First-principles data

Calculations on orthorhombic magnesium zinc oxide Mg2Zn3O5 in Imm2 with revTPSS (remark: doubtful: it includes the strain energy of another functional's geometry) yield a formation energy from the elements of -1.88 eV per atom.

With PET-OMat-S (machine-learned potential), we obtain for orthorhombic zirconium vanadium sulfide ZrV2S in Cmcm (at the lattice parameters of ZrTi2S) a shear modulus (VRH average) of 60.74 GPa, a VRH Young's modulus of 152.1 GPa, a Poisson's ratio (Voigt–Reuss–Hill average) of 0.252, a vL (polycrystal) of 5.679 km/s, a polycrystalline transverse sound velocity of 3.269 km/s and a Debye temperature (elastic) of 425.0 K.

Calculations on monoclinic potassium sodium gold antimonide K3NaAu2Sb2 in Pm with PBEsol (remark: without LO-TO splitting) yield a highest optical phonon frequency at Γ of 187 cm^-1.

Calculations on monoclinic WPO4F in C2/c (+1% equibiaxial strain in (001)) with PET-OMat-S (machine-learned potential) yield a volume of 14.5 A^3/atom.

Calculations on tetragonal intermetallic WFe2Ni in P4/mmm (-0.8% equibiaxial strain in (001)) with r2SCAN yield a magnetic moment per atom of 0.51 Bohr magnetons per atom.

With Stillinger-Weber (force field), we obtain for monoclinic cadmium mercury zinc telluride CdHgZn2Te4 in Pm (-1.2% equibiaxial strain in (001)) a volume of 30.5 A^3/atom.

Calculations on FrMnBi in P4/nmm with HSE06 yield a theoretical bandgap energy of 0.91 eV.

Calculations on CaMgAu2Si2 in P-3m1 (on the lattice of CaMgPd2Si2) with mBEEF yield a N(E) within ~0.2 eV of EF of 0.299 states/eV per atom.

Calculations on orthorhombic SnCdSeTe in Amm2 with rVV10 yield a N(E) within ~0.2 eV of EF of 0.389 states/eV per atom and a mean magnitude of the group velocity on the Fermi surface of 6.016 10⁵ m/s.

Calculations on trigonal intermetallic Nb2Co4Pt3 in P-3m1 with r2SCAN yield a magnetic moment per atom of 0.81 Bohr magnetons per atom.

Calculations on tetragonal aluminum gallium arsenide Al4GaAs5 in I-4 with r2SCAN yield a volume of 22.8 A^3/atom.

Calculations on cubic intermetallic Y2PdAg in Fm-3m with WC yield a K0 of 90 GPa.

With LDA, we obtain for tetragonal uranium cobalt phosphide UCoP2 in P4/nmm a N(E) within ~0.2 eV of EF of 1.781 states/eV per atom, a spin polarization around the Fermi energy of 39.75 % and a maximum site-projected spin moment of 0.922 μB.

With HSE06, we obtain for tetragonal lead tin selenide Pb3SnSe4 in I4/mmm an energy at which optical absorption first reaches 10 per micrometre of 1.437 eV, a reflectance (589 nm) of 50.14 %, an optical constant n at 589 nm of 5.319, an imaginary part of the refractive index at 589 nm of 1.656, an optical constant n at 193 nm of 0.815 and an imaginary part of the refractive index at 193 nm of 1.524.

With MACE-MPA-0 (machine-learned potential), we obtain for tetragonal Al2RhIr2MnZr2 in P-4m2 a softest optical mode frequency at q = 0 (negative if unstable) of 92.18 cm^-1.

With LAK, we obtain for tetragonal strontium iron tantalum oxide Sr2FeTaO6 in P4/mmm (+2% equibiaxial strain in (001)) a magnetic moment per atom of 0.50 Bohr magnetons per atom.